{"compound": "CuCl(110)", "system": "reaction Cu* + Cl* + C2H6(g) → Cu vacancy + Cu(C2H5)(g) + HCl(g) at a top Cu atom (originally bonded to 3 Cl), 1.60 nm² surface cell", "method": "HSE06-D3(BJ)//r²SCAN+rVV10", "remark": "r2SCAN+rVV10 missed its lab check on which materials etch; the whole slab distorted, so it may not be the real surface", "overall reaction energy, normalized per atom removed [eV]": 4.51}
{"compound": "SrF₂(s)", "space_group": "Fm-3m", "system": "etch reaction SrF2(s) + CO(g) → SrF2(CO)(g)", "method": "ωB97M-V//r²SCAN+rVV10", "remark": "only r2SCAN+rVV10 has a lab check's verdict", "overall reaction energy, normalized per atom removed [eV]": 4.36}